Computed values

## zincblende Si₀.₅Ge₀.₅, Ga–Ga complex (Ga(Si)–Ga(Si)), an ordered alloy, charge -1, spin 1/2, about C2v symmetry, nucleus: Ge with 3 Si at 2.39 to 2.40 Å and 1 Ga at 2.45 Å, 3.92 Å from the atom with the most spin, mean of 2 alike
PBEsol on HSE06 geometries results
remark: the cell is far too small for this state
net spin on the atom (in its Voronoi cell): 0.039 electrons

## Al(111) with no preadsorbed species, loss peak (mostly the antisymmetric C-H stretch of CH3 bonded to Si) in the infrared difference spectrum (after less before, reacting groups only, field normal to the surface, 20 cm-1 line width) of the step SiMe3* → SiMe2* + Me* (earlier: SiMe3(NMe2) dissociates at its bond to NMe2), cell covering 1.1 square nanometres
r²SCAN+rVV10 results
remark: such values missed their lab check in r2SCAN+rVV10; the product may have lower forms
harmonic wavenumber: 3062 cm-1

## 3C-SiC, Co substituting for Si, 3C polytype, charge -1, spin 2, about D2d symmetry, nucleus: C with 3 Si at 1.85 Å and 1 Co at 1.99 Å, 1.99 Å from the atom with the most spin, mean of 4 alike
HSE06 results
principal ¹³C hyperfine value (smallest in size): 4.58 MHz
principal ¹³C hyperfine value (middle in size): 5.13 MHz
principal ¹³C hyperfine value (largest in size): 16.9 MHz
core-polarization part of the isotropic ¹³C hyperfine coupling: -4.49 MHz

## P-doped rutile TiO₂ (4 P on Ti sites and 1 Ti vacancy per 16 formula units), lowest-energy configuration found, relaxed to zero stress, space group P1, parent rutile axes with a ≤ b
LDA results
remark: the same calculation in r2SCAN+rVV10 missed its lab check; the rutile cell can't hold a distortion that may lower it; the cell is polar, so this may be a frozen ferroelectric's response; undoped rutile TiO2 comes out much too soft
soft-mode frequency along a: 152 cm-1
soft-mode frequency along b: 98 cm-1
soft-mode frequency along c: 89 cm-1
soft-mode share of the ionic permittivity along a: 0.11
soft-mode share of the ionic permittivity along b: 0.16
soft-mode share of the ionic permittivity along c: 0.11

## diamond (C), Au substitutional, charge +1, spin 1, about C3v symmetry, nucleus: C with 4 C at 1.51 to 1.56 Å and 1 Au at 2.52 Å, 2.52 Å from the atom with the most spin, mean of 3 alike
r²SCAN on HSE06 geometries results
remark: in a test radical the isotropic part was over 25% off the all-electron value
isotropic ¹³C hyperfine coupling a: -6.87 MHz
axial ¹³C hyperfine coupling b (A∥ = a + 2b): 0.53 MHz

## amorphous ZrO2 between TiN(001) electrodes with 5.2 more O per nm², interstitial H (2.0 Å into the amorphous ZrO2 from the electrode's outer plane; nearest its centre are H at 0.0 Å, O at 1.0 Å and O at 2.0 Å) in a stack
PBEsol on r²SCAN geometries results
remark: atoms' shifts narrowly missed their lab check; one small model of the interface
initial-state N 1s binding-energy shift caused by the defect (one atom 3.1 Å from the defect's centre): 0.04 eV
initial-state O 1s binding-energy shift caused by the defect (one atom 3.2 Å from the defect's centre): 0.02 eV
initial-state N 1s binding-energy shift caused by the defect (one atom 3.3 Å from the defect's centre): 0.04 eV
initial-state Zr 3d binding-energy shift caused by the defect (one atom 3.3 Å from the defect's centre): 0.05 eV

## amorphous In-Ga-Zn oxide (In:Ga:Zn = 10:1:1), O atom (of a hydroxyl; neighbours In at 2.16 Å (which has 5 O), In at 2.29 Å (6 O), In at 2.46 Å (6 O); H at 0.972 Å; 0.97 Å from the defect) at interstitial H (charge +1; as a hydroxyl; nearest metals In at 2.7 Å, In at 2.7 Å, In at 2.7 Å, In at 3.2 Å and In at 3.2 Å), 1 eV broadening, energy scale calibrated to ZnO's measured peak
r²SCAN with half a core hole results
remark: such values missed their lab check; a learned potential made the glass; the structure isn't a minimum in HSE06
onset of the O K-edge absorption (where the cross-section reaches 0.25 Mb): 533.64 eV
centroid of the O K-edge absorption (over 528 to 548 eV): 539.69 eV
peak energy of the O K-edge absorption (1st of 2 peaks): 537.4 eV
peak energy of the O K-edge absorption (2nd of 2 peaks): 543.2 eV

## hydrogen interstitial (H_i) in a-In-Ga-Zn-O with In:Ga:Zn = 1:3:6, EF at CBM, ½H₂ as reference state, 154-atom structure no. 3
HSE06 results
remark: a learned potential made the glass; not checked against measurements; includes a lasting rearrangement of the glass
formation energy at the most stable site (charge -1, as a hydroxyl beside two trapped electrons): 0.44 eV

## amorphous mixed oxide of indium, gallium and zinc in the atomic proportions 3:1:1, O atom (bonded to 2 In and 2 Ga; 3.38 Å from the defect) at an O vacancy (charge +2; the missing O was bonded to 2 In and 1 Ga; nearest metals Ga at 1.7 Å, In at 2.1 Å, In at 2.3 Å, In at 3.2 Å and Ga at 3.3 Å)
LAK on r²SCAN geometries results
remark: such values missed their lab check; a learned potential made the glass
quadrupole coupling C_Q of ¹⁷O: -2.30 MHz

## HF₂⁻-induced splitting of the Ti–O bond in a water-solvated titanium silicate cluster (Ti(OH)₃-OSi(OH)₃), with 3 extra explicit water molecules and 1 M etchant, route where the new group first attaches to the metal
LC-ωPBE-D3(BJ)/SMD//B3LYP-D4 results
remark: this method missed its lab check; the change with temperature is unreliable; the metal has fewer neighbors than in many solids, so may react far more easily than its film; the metal may hold too few waters; ωB97M-V's barriers on metals are below measured ones; forms with a further bridge, which can be much lower, were left out
log10 of the Eyring rate per bond in s⁻¹ (80 °C, 1 mol/L of etchant): 8.9

## TaP (space group I4₁md, no. 109), free-standing 1.14 nm thick (001) film, asymmetric slab of 8 atomic layers, ordered Cl adlayer (9 atoms/nm²) on the Ta-terminated top surface
PBEsol on rescaled r²SCAN geometries results
remark: this method missed its lab check on elements' work functions
work function (mean of the top and bottom faces): 5.20 eV

## amorphous gallium-zinc oxide (1:1 Ga:Zn), Zn atom (neighbours O at 1.86, 1.90, 1.99 and 2.21 Å; nearest metal Zn at 2.68 Å; 2.4 Å from the defect) at interstitial H (charge +1; as a hydroxyl; nearest metals Zn at 2.4 Å, Zn at 2.4 Å, Zn at 2.4 Å, Zn at 2.7 Å and Ga at 2.7 Å)
LAK ΔSCF on r²SCAN geometries results
remark: not checked against measurements; a learned potential made the glass; without the cell's charged background, about 0.2 eV higher per unit of positive charge
core-level Zn 2p binding-energy shift (relative to its element's mean in the defect-free film): 0.21 eV